According to PBEsol + Landauer transport, Ti substituting for Si at the asymmetric 82° grain boundary (-1 3 -2)/(-1 0 1) in C54 TiSi2 (lowest arrangement found, 4.97 antisite atoms per nm², with a the shortest axis and c the longest) (remark: the same calculation in r2SCAN missed its lab check on pure metals' clean boundaries; a lower structure may exist; without spin, though a magnetic state lies lower) has a specific resistance of 2.27 fΩ m², a mean reflection coefficient for electrons arriving from the (-1 3 -2) grain of 58.6 %, a mean reflection coefficient for electrons arriving from the (-1 0 1) grain of 59.6 % and a Landauer–Büttiker conductance per unit area of 0.2605 ×10¹⁵ S/m².
At the transition-state theory on HSE06-D3(BJ)//r²SCAN+rVV10 level, the reaction Ru(tmm)(CO)3 → Ru(tmm)(CO)2* + CO (Ru(tmm)(CO)3 = tricarbonyl(trimethylenemethane)ruthenium) at a full inhibitor layer of aniline (bound by aniline + OH* → C6H6N* + H2O; 4.2 per nm²), less one molecule per cell, on non-crystalline HfO2 with 6.7 surface OH groups per square nanometer (10 Pa gas pressure, 1.19 nm² cell) (remark: not checked against measurements; from a constrained structure, not a true saddle; one patch of a glass that a learned potential made; with estimated vibrations) shows an activation energy of the reaction from the adsorbed state, from the local Arrhenius slope at 250 °C of 2.47 eV, a log10[k(250 °C)/s⁻¹] for the adsorbed precursor state reacting of -10.6 and a log10 of the reactive uptake coefficient at 250 °C of -24.1.